First-principles data

Fd-3m La2Hf2O7(110) on Pnma MoO3(100) | r²SCAN+rVV10 with HSE06 band edges | valence band offset of La$_{2}$Hf$_{2}$O$_{7}$ with respect to MoO$_{3}$ 1.90 eV | conduction band offset of La$_{2}$Hf$_{2}$O$_{7}$ with respect to MoO$_{3}$ 4.60 eV
TiAl(101)/TaN-terminated Ta$_{2}$N(11−21) (ε-Fe2N type) interface | r²SCAN+rVV10 (remark: this method failed its lab check) | ideal work of separation 3.71 J/m^2 | adhesion work (no more than twice the surface energy of the metal) 3.71 J/m^2 | contact angle 36 degrees
Gd$_{3}$Ga$_{5}$O$_{12}$(110)/GaSb(110) interface | r²SCAN+rVV10 | ideal work of separation 1.21 J/m^2 | minimum distance across the interface d$_{min}$ 1.80 Å | interface dipole -0.96 eV
Sb$_{2}$Te$_{3}$(0001)/SrNb$_{2}$O$_{6}$(011) interface | r²SCAN+rVV10 | ideal work of separation 0.33 J/m^2 | minimum distance across the interface d$_{min}$ 2.77 Å | interface dipole 0.51 eV
Cd(0001)/YTaO$_{4}$(−111) (M′-fergusonite type) interface | r²SCAN+rVV10 with HSE06 band edges | n-type Schottky barrier 1.47 eV
Ru(0001)/LaOCl(001) (matlockite type) interface | r²SCAN+rVV10 with HSE06 band edges | n-type Schottky barrier 1.83 eV
Ni(001) on Si2N2O(010) (sinoite structure) | r²SCAN+rVV10 | vertical distance across the interface 1.60 Å
KNbO$_{3}$/KNb$_{0.5}$Sb$_{0.5}$O$_{3}$ interface, coherently strained to (001)-oriented NaNbO$_{3}$ | a dielectric-dependent hybrid + SOC | valence band offset of KNbO$_{3}$ with respect to KNb$_{0.5}$Sb$_{0.5}$O$_{3}$ 0.572 eV | computed energy gap of KNbO$_{3}$ 2.996 eV | computed energy gap of KNb$_{0.5}$Sb$_{0.5}$O$_{3}$ 5.080 eV
a-Ga$_{0.7}$La$_{0.3}$O$_{1.5}$/GaN | r2SCAN (remark: a learned potential made the glass) | insulator density 5.318 g/cm³ | high-frequency dielectric constant of the insulator 3.570
MgCO$_{3}$(10-14)/AlF$_{3}$(10-14) interface | r²SCAN+rVV10 | ideal work of separation 1.82 J/m^2 | minimum distance across the interface d$_{min}$ 1.94 Å | interface dipole -3.49 eV
Cd0.6875Mg0.3125S0.625Te0.375/GaSb on ZnTe(110) | HSE06 + SOC | valence band offset of Cd$_{0.6875}$Mg$_{0.3125}$S$_{0.625}$Te$_{0.375}$ with respect to GaSb -1.433 eV | computed energy gap of Cd$_{0.6875}$Mg$_{0.3125}$S$_{0.625}$Te$_{0.375}$ 1.678 eV | computed energy gap of GaSb 0.618 eV
ErSi/Si(001) Schottky contact, with segregated Al | r2SCAN | interfacial energy 0.97 J/m^2
Si0.03125Ge0.96875/In0.3125Al0.1875Ga0.5P on Ge(110) | HSE06 + SOC | valence band offset of Si$_{0.03125}$Ge$_{0.96875}$ with respect to In$_{0.3125}$Al$_{0.1875}$Ga$_{0.5}$P 1.111 eV | computed energy gap of Si$_{0.03125}$Ge$_{0.96875}$ 0.724 eV | computed energy gap of In$_{0.3125}$Al$_{0.1875}$Ga$_{0.5}$P 2.205 eV
film of monoclinic SrSiO3 (10-1) on cubic Tl2PtCl6 (100) | r²SCAN+rVV10 with HSE06 band edges | valence band offset of SrSiO$_{3}$ with respect to Tl$_{2}$PtCl$_{6}$ -0.66 eV | conduction band offset of SrSiO$_{3}$ with respect to Tl$_{2}$PtCl$_{6}$ 3.23 eV
Au(111)/W$_{2}$B(101) (CuAl2 type) interface | r²SCAN+rVV10 | ideal work of separation 3.28 J/m^2 | contact angle 0 degrees | vertical distance across the interface 2.07 Å
R-3m B(01-12) on I4/mmm Ba2ZrS4(001) | r²SCAN+rVV10 with HSE06 band edges | valence band offset of B with respect to Ba$_{2}$ZrS$_{4}$ 1.67 eV | conduction band offset of B with respect to Ba$_{2}$ZrS$_{4}$ 2.36 eV
ErSb/Si(111) Schottky contact | r2SCAN | interfacial energy 0.79 J/m^2
Ni(111) on Ca-ended CaTiO3(010) (orthorhombic perovskite structure) | r²SCAN+rVV10 with HSE06 band edges | n-type Schottky barrier 1.00 eV
cubic C(110) grown on zinc-blende BN(110) | HSE06 (remark: this method missed its lab check) | conduction band offset of C with respect to BN 1.12 eV
α-FeSi$_{2}$/CdZnTe$_{2}$(110) Schottky contact | r2SCAN | interfacial energy 1.72 J/m^2
RhGe/GaN(10-10) Schottky contact | r2SCAN | interfacial energy 1.82 J/m^2
In$_{0.1875}$Al$_{0.125}$Ga$_{0.6875}$Sb/AlGaSb (37.5% Al) interface, coherently strained to (001)-oriented GaSb | HSE06 + SOC | conduction band offset of Al$_{0.375}$Ga$_{0.625}$Sb with respect to In$_{0.1875}$Al$_{0.125}$Ga$_{0.6875}$Sb 0.273 eV | valence band offset of In$_{0.1875}$Al$_{0.125}$Ga$_{0.6875}$Sb with respect to Al$_{0.375}$Ga$_{0.625}$Sb 0.175 eV | computed energy gap of In$_{0.1875}$Al$_{0.125}$Ga$_{0.6875}$Sb 0.611 eV | computed energy gap of Al$_{0.375}$Ga$_{0.625}$Sb 1.058 eV
Ta(110)/LaScO$_{3}$(001) (orthorhombic perovskite type) interface | r²SCAN+rVV10 (remark: this method failed a lab check: a work of adhesion's change between two substrates) | ideal work of separation 2.31 J/m^2 | adhesion work (no more than twice the surface energy of the metal) 2.31 J/m^2 | contact angle 101 degrees
ZrGe/SiGe(001) Schottky contact | r2SCAN | interfacial energy 1.34 J/m^2